Simulation summary

Within OFR2, Pd4Au3In2 (C2/m) is found to have a formation energy of -0.37 eV per atom.

Within PET-MAD-S 1.6 (machine-learned potential), LaYGeSe (R3m) is found to have a formation energy of -1.65 eV per atom.

Hf1 O6 V2 (C2/m) was studied in r²SCAN+D3(BJ) (remark: doubtful: it includes the strain energy of another functional's geometry), where its formation energy equals -2.95 eV per atom.

Within DFT-PBEsol, Ag3 C6 K1 Rb2 (C2/m) is found to have a formation energy of 0.44 eV per atom.

Within DFT-PBEsol, In6 Mn1 Zr3 (Pm) is found to have a formation energy of -0.21 eV per atom.

Cd3 K3 Na3 Pb1 S12 Sn2 (C2) was studied in PET-OMAD-S (machine-learned potential), where its formation energy equals -0.78 eV per atom.

Sc6Bi3Te2S (C2/m) was studied in PET-MAD-S 1.6 (machine-learned potential), where its formation energy equals -1.20 eV per atom.

Within rSCAN, Al4 Cd1 Ga2 La1 (P4/mmm) (remark: doubtful: it includes the strain energy of another functional's geometry) is found to have a formation energy of -0.24 eV per atom.

Within PET-MAD-S 1.6 (machine-learned potential), Ta4In (C2/m) is found to have a formation energy of 0.03 eV per atom.

Na2Li2V4Se5S3 (Cm) was studied in DFT-PBEsol, where its formation energy equals -1.03 eV per atom.

An atomically thin sheet of Hf1 S6 V1 Zr1 (R3) (1 monolayer) was studied in rVV10, where its formation energy equals -1.31 eV per atom.

Within optB86b-vdW, Ca3 Ni7 Si2 (R-3m) (remark: doubtful: it includes the strain energy of another functional's geometry) is found to have a formation energy of -0.44 eV per atom.

Ag1 Al1 Cu2 (Pmmn) was studied in r²SCAN-L (remark: doubtful: it includes the strain energy of another functional's geometry), where its formation energy equals -0.06 eV per atom.

Within HSE06+D3(BJ), HfZr4Se7Te3 (P3m1) is found to have a formation energy of -1.39 eV per atom.

Within DFT-r2SCAN, Au1 K5 P2 (R-3m) (remark: doubtful: it includes the strain energy of another functional's geometry) is found to have a formation energy of -0.49 eV per atom.

Within DFT-PBEsol, BaSrSnBiO6 (F-43m) is found to have a formation energy of -2.04 eV per atom.

Within MACE-MPA-0 (machine-learned potential), Mg2Pd2Ga3 (C2/m) is found to have a formation energy of -0.54 eV per atom.

Within DFT-r2SCAN, Bi1 Cs4 O5 Sb1 (Cm) is found to have a formation energy of -1.58 eV per atom.

Within BEEF-vdW, Mo2 Si6 Ta1 (C2/m) (remark: doubtful: it includes the strain energy of another functional's geometry) is found to have a formation energy of -0.42 eV per atom.

O4 S1 Te3 Zr4 (I4mm) was studied in rev-vdW-DF2, where its formation energy equals -2.36 eV per atom.

Ir1 Ta4 (I4/m) was studied in PET-OMAD-S (machine-learned potential), where its formation energy equals -0.27 eV per atom.

Hf5 Zn3 (P4/mmm) was studied in MACE-MPA-0 (machine-learned potential), where its formation energy equals -0.18 eV per atom.

Within optB88-vdW, ilmenite-type ZnGeO3 (R-3) is found to have a formation energy of -1.72 eV per atom.

Within DFT (LDA), Ge1 Li1 Pd1 Sc1 (F-43m) (remark: doubtful: it includes the strain energy of another functional's geometry) is found to have a formation energy of -0.83 eV per atom.